First-principles data

amorphous-phase InGaZnO₄, O atom (bonded to 1 In and 3 Zn; 3.14 Å from the defect) at interstitial H (charge -1; as H on metal; nearest metals Zn at 1.6 Å, Zn at 1.8 Å, In at 2.7 Å, In at 2.7 Å and Zn at 3.2 Å) / LAK on r²SCAN geometries (remark: such values missed their lab check; a learned potential made the glass; usually not the lowest form at this charge; includes a lasting rearrangement of the glass) / nuclear quadrupole coupling constant C_Q of ¹⁷O: 3.87 MHz
amorphous 5:1:6 indium-gallium-zinc oxide, O atom (neighbours Zn at 1.89 Å (which has 4 O), Zn at 1.91 Å (4 O), Zn at 2.07 Å (3 O), In at 2.21 Å (7 O); 2.88 Å from the defect) at an O vacancy (charge 0; the missing O was bonded to 1 In and 3 Zn; nearest metals In at 1.5 Å, Zn at 1.5 Å, Zn at 2.4 Å, Zn at 2.9 Å and In at 3.5 Å) / HSE06 on r²SCAN geometries (remark: such values missed their lab check; a learned potential made the glass; it may ionize in a larger cell; the sign means little, as η is near 1) / nuclear quadrupole coupling constant C_Q of ¹⁷O: 2.53 MHz / EFG tensor asymmetry: 0.89